DFT results

C15 ScNi2, (001) biaxial strain, ε = +0.5% | PBEsol | theoretical bandgap energy 0.00 eV
ZrNbMo2N4 in No. 10, +1.5% (001) biaxial strain, out-of-plane dimension fixed | PBE | theoretical bandgap energy 0.00 eV
vacancy-ordered double perovskite Rb2PtCl6 in Fm-3m | GW (G0W0 from PBE) | theoretical bandgap energy 4.15 eV
ordered Hf0.75Zr0.25O2 in No. 38 | B3LYP | theoretical bandgap energy 6.39 eV
Ti3CN2 in No. 71, (001) biaxial strain, ε = -2.4% | PBE | theoretical bandgap energy 0.00 eV
simple cubic antimony, at 1.5 GPa | PBEsol | theoretical bandgap energy 0.00 eV [observed: Sb (amorphous) at ambient pressure: band gap = 0.1 eV]
Mn2SbBr in No. 160 | PBEsol | theoretical bandgap energy 0.00 eV
ordered CoGe0.25Si0.75 in No. 4, +1.5% uniaxial deformation along [001] | LDA | theoretical bandgap energy 0.00 eV